Computed values

At the r2SCAN on r2SCAN+rVV10 geometries level, the reaction Si-CH3 + H2S → Si-SH + CH4 of one molecule with one Si-CH3 bond in low-k organosilicate glass (SiCOH) with a 1:1 CH3:Si ratio (Si22C22O33H66 supercell) (one bond chosen as typical, d = 1.84 Å, attacked Si: O 1.62/1.63/1.63 Å, C 1.84 Å, leaving C: 3 H + 1 Si, at 111/111/111° to the bond) (remark: barely checked against measurements; the glass is a bond-switching model; probably about 0.2 eV too low, to judge by coupled cluster on molecules) shows a saddle-point energy (isolated molecule + pristine glass taken as zero) of 2.58 eV and a transition-state energy above the molecule's lowest state beside the bond of 2.58 eV.

At the r2SCAN+rVV10 level, the reaction In* + 3 F* + Htfac(g) → In vacancy + InF2(tfac)(g) + HF(g) (tfac = trifluoroacetylacetonate) at a top In atom (originally bonded to 3 O and 3 F) on fluorinated bixbyite In2O3(111), with 3.4 F per nm² (1.78 nm² cell) (remark: this method missed its lab check on which materials etch) shows an overall ΔE per removed atom of 5.81 eV.

At the r2SCAN + one-dimensional multiphonon theory with HSE06 coupling level, carbon at the silicon position neighboring a hydrogen interstitial (C_Si–H_i) in alpha-quartz silica (P3221) (M_tot = 1 μ_B at q = 0, M_tot = 0 μ_B at q = -1, metastable state at q = 0) (remark: one charge is never the lowest (negative U); other routes probably dominate; such values missed their lab check badly, and real capture can be far faster) shows a direct multiphonon-emission cross section for valence-band hole capture at room temperature, q = -1 of 1.6e-17 cm².

According to LAK on r2SCAN geometries, a Zn atom (bonded to 4 O and 1 H; to 5 O without the defect; 1.69 Å from the defect) at an O vacancy holding one H (charge -1; as H on metal; the missing O was bonded to 1 Ga and 2 Zn; nearest metals Ga at 1.6 Å, Zn at 1.7 Å, Zn at 2.3 Å, Zn at 3.1 Å and Zn at 3.2 Å) in amorphous In-Ga-Zn oxide (In:Ga:Zn = 1:1:4) (remark: such values missed their lab check; a learned potential made the glass; metals trap two of the electrons, and in HSE06 such forms are almost never as stable as charge +1) has a ⁶⁷Zn NMR quadrupolar coupling parameter C_Q of -27.2 MHz.

At the rev-vdW-DF2//r2SCAN+rVV10 level, the reaction Zr* + 4 F* + 4 H2O(g) → Zr vacancy + Zr(OH)4(g) + 4 HF(g) at a top Zr atom (originally bonded to 6 F) on ZrF4(100) in the β phase (cell area 1.54 nm²) (remark: r2SCAN+rVV10 missed its lab check on which materials etch) shows an overall ΔE per removed atom of 4.87 eV.

At the DFT (LDA) level, rs-AlN doped with 2.08 cation% Ti and 2.08 anion% C (no applied stress, one SQS realization with cell contents Al47TiCN47) (remark: not checked against measurements) shows a unit-cell dimension a of 4.020 angstrom.

At the harmonic transition-state theory on RPBE//rev-vdW-DF2 level, the surface step Co(CO)3(NO)(ads) → Co(CO)2(NO)(ads) + CO(ads) on Al/Co-terminated CoAl(110) with a preadsorbed H coverage of 4.4 nm⁻² (A = 0.91 nm²) (remark: may be too fast, as any rise to the separated fragments isn't counted) shows a log10(kf/s⁻¹) at 200 °C of 11.4, a log10(kf/s⁻¹) at 300 °C of 11.6, a log10(kf/s⁻¹) at 400 °C of 11.7 and a log10 of the reactive sticking coefficient at 300 °C, neglecting site blocking by the layer of 0.0.

According to DFT-r2SCAN, a free-standing 0.44 nm diameter [100] nanowire of TaC (Fm-3m) (6 atoms per repeat, as Ta3C3, 300 K, current along the wire) (remark: not checked against measurements; very sensitive to the Fermi level; another spin state competes) has a ballistic conductance Gb with EF shifted by -0.2 eV of 1.00 G₀, a ballistic conductance Gb with EF shifted by -0.1 eV of 1.00 G₀, a ballistic conductance Gb with EF shifted by +0.1 eV of 2.05 G₀ and a ballistic conductance Gb with EF shifted by +0.2 eV of 2.82 G₀.

At the harmonic transition-state theory on optB88-vdW//rev-vdW-DF2 level, Rh(hfac)(CO)2* → Rh(CF3C(O)CC(CF3)O)(CO)2* + H* on Rh(111) with 5.7 NH nm⁻² preadsorbed (1.57 nm² cell, hfac: hexafluoroacetylacetonate) (remark: the same calculation in rev-vdW-DF2 missed its lab check on clean surfaces' barriers; the barrier may be too high, as the path starts above the reactants' lowest state; may be too fast, as any rise to the separated fragments isn't counted) shows a log10(kf/s⁻¹) at 200 °C of -9.9, a log10(kf/s⁻¹) at 300 °C of -6.0, a log10(kf/s⁻¹) at 400 °C of -3.2 and a log10 of the reactive sticking coefficient at 300 °C, neglecting site blocking by the layer of -0.1.

At the rev-vdW-DF2//r2SCAN+rVV10 level, the reaction MoCl5 → MoCl4* + Cl* (dissociative adsorption) on bare Cu(100) surface (surface supercell of 1.01 nm²) (remark: not checked against measurements) shows a binding energy before reaction (negative if bound) of -3.17 eV and an energy of reaction, from isolated reactants to product of -3.44 eV.

At the DFT-HSE06 level, Mg on Ga's site next to a vacancy of P in zinc-blende GaP (F-43m) (charge -1, spin 1/2, about Cs symmetry, nucleus: P with 4 Ga at 2.36 to 2.41 Å, 2.41 Å from the atom with the most spin) (remark: the isotropic part lacks core polarization) shows a ³¹P A-tensor principal component of least magnitude of 50.7 MHz, a ³¹P hyperfine parameter Ayy (principal value of intermediate magnitude) of 52.8 MHz and a largest-magnitude principal value of the ³¹P hyperfine tensor of 74.0 MHz.

According to rev-vdW-DF2, the band of the Si-H stretch of SiH bonded to two C and Si (one mode per cell) beside the reacting site before the step C2H2(g) → C2H2* (at the two atoms of one dimer (bare Si and bare Si)) on 3C-SiC(001) 2×1, H-terminated except at the reacting site (simulation cell of 1.5 nm²) has a bond length averaged over the stretching bonds of 1.494 angstrom.